compound & space group & system & method & remark & result \\
\hline
hcp Ag(0001) surface & - & Ag-terminated, with Ag beneath & DFT (r2SCAN) & - & Δz of surface Ag (positive away from the slab center) -0.03 Å \\
kyanite-type Al$_2$GeO$_5$ & P-1 & Cl at the O position, 2i, frac. coords. 0.05 0.29 0.06, growth conditions minimizing the defect's E$_{form}$ & r2SCAN with HSE06 band edges & - & formation energy E$_f$ of the defect with charge +1 for a Fermi level at the top of the valence band -0.40 eV; formation energy E$_f$ of the defect with charge -1 for a Fermi level at the top of the valence band 8.50 eV \\
cubic ZrOS & - & H interstitial, under the most favorable growth conditions for the defect & r2SCAN with HSE06 band edges & - & formation energy E$_f$ of the defect with charge +1 for a Fermi level at the top of the valence band -0.37 eV; formation energy E$_f$ of the defect with charge -1 for a Fermi level at the top of the valence band 5.15 eV \\
Ca$_4$Bi$_2$O$_9$ & P-3c1 & neutral O-site vacancy, Wyckoff site 12g, x = 0.04, y = 0.34, z = 0.91, oxygen-rich environment & DFT (r2SCAN) & - & ΔE$_f$ 2.02 eV \\
MgGa$_2$SnAs$_4$ & I-42m & Li at the Mg position & hybrid DFT (HSE06) & - & transition level ε(-/0) measured from the VBM 0.03 eV; transition level ε(-/0) measured down from the CBM 1.14 eV \\
monoclinic Ga$_2$O$_3$ & - & defect pair of S at the O position and Be at the Ga position & hybrid DFT (HSE06) & shallow levels aren't counted & highest charge state in which the defect is stable 3 e; lowest charge at which the defect is stable -1 e \\
La5MnOs3O16 & P-1 & (112) surface, ending in half a plane of O over O & r2SCAN+U & - & surface energy per unit area 1.19 J/m² \\
SeO$_2$(010) surface & P2$_1$2$_1$2$_1$ & Se-terminated, with O beneath & r2SCAN+rVV10 & - & isotropic surface stress f (tensile positive) -0.2 N/m \\